Calculated properties

When bismuth on the antimony site (Bi_Sb) (4-fold site) in tetragonal P1 Pd4 Sb3 Sr2 [P-4m2] (site fraction 1/12) is calculated with PBEsol, the energy of substitution is 0.61 eV.